Calculations on Pt₅AgSi (P4/mmm) (r2SCAN-optimized geometry) with r2SCAN + SOC + Boltzmann transport with a constant mean free path (remark: the same calculation in r2SCAN missed its lab check; the mean Hall coefficient's sign depends on the scattering that is assumed; may not be converged) yield an ordinary R_H (B ∥ a, B → 0, 295 K) of 1.14 ×10⁻¹⁰ m³/C, an ordinary weak-field Hall coefficient at 295 K with the field along the c axis (negative for electron-like carriers) of 0.447 ×10⁻¹⁰ m³/C and an ordinary R_H at 295 K (low-field limit, directional average, negative if electron-like) of 0.908 ×10⁻¹⁰ m³/C.
With LAK + Boltzmann transport with a constant relaxation time, we obtain for CaF2-type PtGa₂ (r2SCAN-optimized geometry) (remark: the same calculation in r2SCAN missed its lab check on Hall coefficients for a constant mean free path) an ordinary Hall effect (OHE) coefficient at 295 K (weak field, negative for electrons) of 1.18 ×10⁻¹⁰ m³/C.
With LAK + Boltzmann transport with a constant relaxation time, we obtain for Rh5B4 (P63/mmc) (r2SCAN structure) (remark: the same calculation in r2SCAN missed its lab check on Hall coefficients for a constant mean free path; a component's sign depends on the scattering that is assumed) an ordinary R_H (B ∥ a, B → 0, 295 K) of 4.80 ×10⁻¹⁰ m³/C, an ordinary weak-field Hall coefficient at 295 K with the field along the c axis (negative for electron-like carriers) of -1.02 ×10⁻¹⁰ m³/C and an ordinary R_H at 295 K (low-field limit, directional average, negative if electron-like) of 2.86 ×10⁻¹⁰ m³/C.
With r2SCAN + SOC + Boltzmann transport with a constant relaxation time, we obtain for Li₂PdAl (F-43m) (r2SCAN-optimized geometry) (remark: the same calculation in r2SCAN missed its lab check on Hall coefficients for a constant mean free path; the mean Hall coefficient's sign depends on the scattering that is assumed) an ordinary Hall effect (OHE) coefficient at 295 K (weak field, negative for electrons) of 0.478 ×10⁻¹⁰ m³/C.
Calculations on RhZn₁₃ (C2/m) (structure relaxed with r2SCAN, axes chosen so that a > b > c) with r2SCAN + Boltzmann transport with a constant mean free path (remark: this method missed its lab check; a component's sign depends on the scattering that is assumed; the bands' parts of the mean Hall coefficient nearly cancel, so unequal scattering could change even its sign) yield an ordinary R_H at 295 K (low-field limit, directional average, negative if electron-like) of 1.02 ×10⁻¹⁰ m³/C.
Calculations on CuSe2 (Pnnm) (r2SCAN structure, axes c < a < b) with r2SCAN + SOC + Boltzmann transport with a constant mean free path (remark: the same calculation in r2SCAN missed its lab check) yield an ordinary R_H (B ∥ a, B → 0, 295 K) of 0.820 ×10⁻¹⁰ m³/C, an initial slope dρ_H/dB of the ordinary Hall resistivity for B ∥ b at 295 K (negative if electron-like) of 1.93 ×10⁻¹⁰ m³/C, an ordinary weak-field Hall coefficient at 295 K with the field along the c axis (negative for electron-like carriers) of 3.24 ×10⁻¹⁰ m³/C and an ordinary R_H at 295 K (low-field limit, directional average, negative if electron-like) of 2.00 ×10⁻¹⁰ m³/C.
With r2SCAN + SOC + Boltzmann transport with a constant mean free path, we obtain for Ba₂NiSi₃ (P-62m) (r2SCAN-optimized geometry) (remark: the same calculation in r2SCAN missed its lab check; the mean Hall coefficient's sign depends on the scattering that is assumed; so anisotropic that a polycrystal's value can lie far from the mean) an ordinary R_H (B ∥ a, B → 0, 295 K) of -1.27 ×10⁻¹⁰ m³/C, an ordinary weak-field Hall coefficient at 295 K with the field along the c axis (negative for electron-like carriers) of -12.3 ×10⁻¹⁰ m³/C and an ordinary R_H at 295 K (low-field limit, directional average, negative if electron-like) of -4.94 ×10⁻¹⁰ m³/C.
With r2SCAN + SOC + Boltzmann transport with a constant relaxation time, we obtain for SrTl₂ (P6₃/mmc) (r2SCAN-optimized geometry) (remark: the same calculation in r2SCAN missed its lab check on Hall coefficients for a constant mean free path) an ordinary R_H (B ∥ a, B → 0, 295 K) of -47.0 ×10⁻¹⁰ m³/C, an ordinary weak-field Hall coefficient at 295 K with the field along the c axis (negative for electron-like carriers) of -37.2 ×10⁻¹⁰ m³/C and an ordinary R_H at 295 K (low-field limit, directional average, negative if electron-like) of -43.7 ×10⁻¹⁰ m³/C.
Calculations on CsCl-type MgRh (r2SCAN-optimized geometry) with LAK + Boltzmann transport with a constant mean free path (remark: the same calculation in r2SCAN missed its lab check) yield an ordinary Hall effect (OHE) coefficient at 295 K (weak field, negative for electrons) of 0.977 ×10⁻¹⁰ m³/C.
With r2SCAN + SOC + Boltzmann transport with a constant mean free path, we obtain for LiMg₂Ga (Fm-3m) (r2SCAN-optimized geometry) (remark: the same calculation in r2SCAN missed its lab check) an ordinary Hall effect (OHE) coefficient at 295 K (weak field, negative for electrons) of 1.08 ×10⁻¹⁰ m³/C.
With r2SCAN + SOC + Boltzmann transport with a constant relaxation time, we obtain for LaPd₂Ga₂ (P4/nmm) (r2SCAN-optimized geometry) (remark: the same calculation in r2SCAN missed its lab check on Hall coefficients for a constant mean free path; a lower, magnetic state may exist; the mean Hall coefficient's sign depends on the scattering that is assumed; so anisotropic that a polycrystal's value can lie far from the mean) an ordinary R_H (B ∥ a, B → 0, 295 K) of -0.070 ×10⁻¹⁰ m³/C, an ordinary weak-field Hall coefficient at 295 K with the field along the c axis (negative for electron-like carriers) of 1.13 ×10⁻¹⁰ m³/C and an ordinary R_H at 295 K (low-field limit, directional average, negative if electron-like) of 0.331 ×10⁻¹⁰ m³/C.
Calculations on HfNiGe (Pnma) (r2SCAN-relaxed structure, b < a < c) with r2SCAN + Boltzmann transport with a constant mean free path (remark: this method missed its lab check; the bands' parts of the mean Hall coefficient nearly cancel, so unequal scattering could change even its sign; so anisotropic that a polycrystal's value can lie far from the mean) yield an ordinary R_H (B ∥ a, B → 0, 295 K) of -157 ×10⁻¹⁰ m³/C, an initial slope dρ_H/dB of the ordinary Hall resistivity for B ∥ b at 295 K (negative if electron-like) of 3.21 ×10⁻¹⁰ m³/C, an ordinary weak-field Hall coefficient at 295 K with the field along the c axis (negative for electron-like carriers) of 102 ×10⁻¹⁰ m³/C and an ordinary R_H at 295 K (low-field limit, directional average, negative if electron-like) of -17.4 ×10⁻¹⁰ m³/C.
Calculations on IrIn₂ (Fddd) (r2SCAN-relaxed structure, a < b < c) with LAK + Boltzmann transport with a constant relaxation time (remark: the same calculation in r2SCAN missed its lab check on Hall coefficients for a constant mean free path) yield an ordinary R_H (B ∥ a, B → 0, 295 K) of -1.39 ×10⁻¹⁰ m³/C, an initial slope dρ_H/dB of the ordinary Hall resistivity for B ∥ b at 295 K (negative if electron-like) of 3.55 ×10⁻¹⁰ m³/C, an ordinary weak-field Hall coefficient at 295 K with the field along the c axis (negative for electron-like carriers) of 1.35 ×10⁻¹⁰ m³/C and an ordinary R_H at 295 K (low-field limit, directional average, negative if electron-like) of 1.17 ×10⁻¹⁰ m³/C.
With r2SCAN + SOC + Boltzmann transport with a constant mean free path, we obtain for Zr₂Zn (I4/mmm) (r2SCAN-optimized geometry) (remark: the same calculation in r2SCAN missed its lab check; the lattice has imaginary phonons at 295 K in one or more functionals) an ordinary R_H (B ∥ a, B → 0, 295 K) of -1.76 ×10⁻¹⁰ m³/C, an ordinary weak-field Hall coefficient at 295 K with the field along the c axis (negative for electron-like carriers) of -1.25 ×10⁻¹⁰ m³/C and an ordinary R_H at 295 K (low-field limit, directional average, negative if electron-like) of -1.59 ×10⁻¹⁰ m³/C.
Calculations on LaNi₄B (P6/mmm) (r2SCAN-optimized geometry) with LAK + Boltzmann transport with a constant mean free path (remark: the same calculation in r2SCAN missed its lab check; so anisotropic that a polycrystal's value can lie far from the mean) yield an ordinary R_H (B ∥ a, B → 0, 295 K) of 2.03 ×10⁻¹⁰ m³/C, an ordinary weak-field Hall coefficient at 295 K with the field along the c axis (negative for electron-like carriers) of 5.15 ×10⁻¹⁰ m³/C and an ordinary R_H at 295 K (low-field limit, directional average, negative if electron-like) of 3.07 ×10⁻¹⁰ m³/C.
Calculations on anti-CdI2-type Ti₂O (r2SCAN-optimized geometry) with r2SCAN + Boltzmann transport with a constant relaxation time (remark: this method missed its lab check on Hall coefficients for a constant mean free path; a component's sign depends on the scattering that is assumed) yield an ordinary R_H (B ∥ a, B → 0, 295 K) of -4.26 ×10⁻¹⁰ m³/C, an ordinary weak-field Hall coefficient at 295 K with the field along the c axis (negative for electron-like carriers) of -2.14 ×10⁻¹⁰ m³/C and an ordinary R_H at 295 K (low-field limit, directional average, negative if electron-like) of -3.55 ×10⁻¹⁰ m³/C.
With HSE06 + Boltzmann transport with a constant mean free path, we obtain for Nb7As4 (C2/m) (r2SCAN structure, axes b < c < a) (remark: the same calculation in r2SCAN missed its lab check; a component's sign depends on the scattering that is assumed) an ordinary R_H at 295 K (low-field limit, directional average, negative if electron-like) of -0.638 ×10⁻¹⁰ m³/C.
With HSE06 + Boltzmann transport with a constant mean free path, we obtain for ScNiC₂ (P4/nmm) (r2SCAN-optimized geometry) (remark: the same calculation in r2SCAN missed its lab check; the mean Hall coefficient's sign depends on the scattering that is assumed) an ordinary R_H (B ∥ a, B → 0, 295 K) of 0.919 ×10⁻¹⁰ m³/C, an ordinary weak-field Hall coefficient at 295 K with the field along the c axis (negative for electron-like carriers) of 1.07 ×10⁻¹⁰ m³/C and an ordinary R_H at 295 K (low-field limit, directional average, negative if electron-like) of 0.969 ×10⁻¹⁰ m³/C.
Calculations on YRhGe (Pnma) (r2SCAN-relaxed structure, b < a < c) with LAK + Boltzmann transport with a constant mean free path (remark: the same calculation in r2SCAN missed its lab check) yield an ordinary R_H (B ∥ a, B → 0, 295 K) of 3.08 ×10⁻¹⁰ m³/C, an initial slope dρ_H/dB of the ordinary Hall resistivity for B ∥ b at 295 K (negative if electron-like) of 2.46 ×10⁻¹⁰ m³/C, an ordinary weak-field Hall coefficient at 295 K with the field along the c axis (negative for electron-like carriers) of -4.50 ×10⁻¹⁰ m³/C and an ordinary R_H at 295 K (low-field limit, directional average, negative if electron-like) of 0.347 ×10⁻¹⁰ m³/C.
With PBEsol + Boltzmann transport with a constant relaxation time, we obtain for Tl2PdSe2 (Pbam) (r2SCAN structure, axes c < a < b) (remark: the same calculation in r2SCAN missed its lab check on Hall coefficients for a constant mean free path; without dispersion, so weakly bound layers or chains may lie too far apart; it has a gap, or nearly one, in some functional, so may be no metal; so anisotropic that a polycrystal's value can lie far from the mean) an ordinary R_H (B ∥ a, B → 0, 295 K) of -27.1 ×10⁻¹⁰ m³/C, an initial slope dρ_H/dB of the ordinary Hall resistivity for B ∥ b at 295 K (negative if electron-like) of -165 ×10⁻¹⁰ m³/C, an ordinary weak-field Hall coefficient at 295 K with the field along the c axis (negative for electron-like carriers) of -17.6 ×10⁻¹⁰ m³/C and an ordinary R_H at 295 K (low-field limit, directional average, negative if electron-like) of -70.0 ×10⁻¹⁰ m³/C.
Calculations on Lu₂Mo₂C₃ (C2/m) (crystal structure from r²SCAN, cell edges b, c, a in order of increasing length) with HSE06 + Boltzmann transport with a constant relaxation time (remark: the same calculation in r2SCAN missed its lab check on Hall coefficients for a constant mean free path; the mean Hall coefficient's sign depends on the scattering that is assumed; so anisotropic that a polycrystal's value can lie far from the mean) yield an ordinary R_H at 295 K (low-field limit, directional average, negative if electron-like) of -4.58 ×10⁻¹⁰ m³/C.
With r2SCAN + Boltzmann transport with a constant relaxation time, we obtain for Zr₅AlSn₃ (P6₃/mcm) (r2SCAN-optimized geometry) (remark: this method missed its lab check on Hall coefficients for a constant mean free path; so anisotropic that a polycrystal's value can lie far from the mean) an ordinary R_H (B ∥ a, B → 0, 295 K) of -1.38 ×10⁻¹⁰ m³/C, an ordinary weak-field Hall coefficient at 295 K with the field along the c axis (negative for electron-like carriers) of 8.10 ×10⁻¹⁰ m³/C and an ordinary R_H at 295 K (low-field limit, directional average, negative if electron-like) of 1.78 ×10⁻¹⁰ m³/C.
With r2SCAN + Boltzmann transport with a constant mean free path, we obtain for Y₂Pt (Pnma) (r2SCAN-relaxed structure, b < a < c) (remark: this method missed its lab check; the bands' parts of the mean Hall coefficient nearly cancel, so unequal scattering could change even its sign; so anisotropic that a polycrystal's value can lie far from the mean) an ordinary R_H (B ∥ a, B → 0, 295 K) of -0.804 ×10⁻¹⁰ m³/C, an initial slope dρ_H/dB of the ordinary Hall resistivity for B ∥ b at 295 K (negative if electron-like) of -4.62 ×10⁻¹⁰ m³/C, an ordinary weak-field Hall coefficient at 295 K with the field along the c axis (negative for electron-like carriers) of 3.94 ×10⁻¹⁰ m³/C and an ordinary R_H at 295 K (low-field limit, directional average, negative if electron-like) of -0.495 ×10⁻¹⁰ m³/C.
With HSE06 + Boltzmann transport with a constant mean free path, we obtain for SrPb₃ (Pm-3m) (r2SCAN-optimized geometry) (remark: the same calculation in r2SCAN missed its lab check; the lattice has imaginary phonons at 295 K in one or more functionals) an ordinary Hall effect (OHE) coefficient at 295 K (weak field, negative for electrons) of -27.0 ×10⁻¹⁰ m³/C.
Calculations on Na₂AuSn₃ (P6₃/mmc) (r2SCAN-optimized geometry) with LAK + Boltzmann transport with a constant relaxation time (remark: the same calculation in r2SCAN missed its lab check on Hall coefficients for a constant mean free path; the mean Hall coefficient's sign depends on the scattering that is assumed) yield an ordinary R_H (B ∥ a, B → 0, 295 K) of 10.8 ×10⁻¹⁰ m³/C, an ordinary weak-field Hall coefficient at 295 K with the field along the c axis (negative for electron-like carriers) of 6.63 ×10⁻¹⁰ m³/C and an ordinary R_H at 295 K (low-field limit, directional average, negative if electron-like) of 9.42 ×10⁻¹⁰ m³/C.
Calculations on SrPtGe (P2₁3) (r2SCAN-optimized geometry) with PBEsol + Boltzmann transport with a constant mean free path (remark: the same calculation in r2SCAN missed its lab check) yield an ordinary Hall effect (OHE) coefficient at 295 K (weak field, negative for electrons) of 10.9 ×10⁻¹⁰ m³/C.
With HSE06 + Boltzmann transport with a constant mean free path, we obtain for LuRh3C (Pm-3m) (r2SCAN structure) (remark: the same calculation in r2SCAN missed its lab check; the mean Hall coefficient's sign depends on the scattering that is assumed) an ordinary Hall effect (OHE) coefficient at 295 K (weak field, negative for electrons) of -17.4 ×10⁻¹⁰ m³/C.
With LAK + Boltzmann transport with a constant mean free path, we obtain for Ca₅Ir (Pnma) (r2SCAN-relaxed structure, c < a < b) (remark: the same calculation in r2SCAN missed its lab check) an ordinary R_H (B ∥ a, B → 0, 295 K) of -8.96 ×10⁻¹⁰ m³/C, an initial slope dρ_H/dB of the ordinary Hall resistivity for B ∥ b at 295 K (negative if electron-like) of -4.53 ×10⁻¹⁰ m³/C, an ordinary weak-field Hall coefficient at 295 K with the field along the c axis (negative for electron-like carriers) of -5.42 ×10⁻¹⁰ m³/C and an ordinary R_H at 295 K (low-field limit, directional average, negative if electron-like) of -6.31 ×10⁻¹⁰ m³/C.
Calculations on PbPt₂O₄ (P-1) (r2SCAN-relaxed structure, a < b < c) with r2SCAN + SOC + Boltzmann transport with a constant mean free path (remark: the same calculation in r2SCAN missed its lab check; so anisotropic that a polycrystal's value can lie far from the mean) yield an ordinary R_H at 295 K (low-field limit, directional average, negative if electron-like) of -2.34 ×10⁻¹⁰ m³/C.
With LAK + Boltzmann transport with a constant mean free path, we obtain for LiNi₂Si (Fm-3m) (r2SCAN-optimized geometry) (remark: the same calculation in r2SCAN missed its lab check) an ordinary Hall effect (OHE) coefficient at 295 K (weak field, negative for electrons) of 0.116 ×10⁻¹⁰ m³/C.
With PBEsol + Boltzmann transport with a constant mean free path, we obtain for Lu3Pd4 (R-3) (r2SCAN structure) (remark: the same calculation in r2SCAN missed its lab check; the mean Hall coefficient's sign depends on the scattering that is assumed) an ordinary R_H (B ∥ a, B → 0, 295 K) of 1.87 ×10⁻¹⁰ m³/C, an ordinary weak-field Hall coefficient at 295 K with the field along the c axis (negative for electron-like carriers) of 1.01 ×10⁻¹⁰ m³/C and an ordinary R_H at 295 K (low-field limit, directional average, negative if electron-like) of 1.58 ×10⁻¹⁰ m³/C.
With LAK + Boltzmann transport with a constant mean free path, we obtain for YAuAl (Pnma) (r2SCAN structure, axes b < a < c) (remark: the same calculation in r2SCAN missed its lab check; a component's sign depends on the scattering that is assumed; so anisotropic that a polycrystal's value can lie far from the mean) an ordinary R_H (B ∥ a, B → 0, 295 K) of 4.69 ×10⁻¹⁰ m³/C, an initial slope dρ_H/dB of the ordinary Hall resistivity for B ∥ b at 295 K (negative if electron-like) of -2.76 ×10⁻¹⁰ m³/C, an ordinary weak-field Hall coefficient at 295 K with the field along the c axis (negative for electron-like carriers) of 2.40 ×10⁻¹⁰ m³/C and an ordinary R_H at 295 K (low-field limit, directional average, negative if electron-like) of 1.44 ×10⁻¹⁰ m³/C.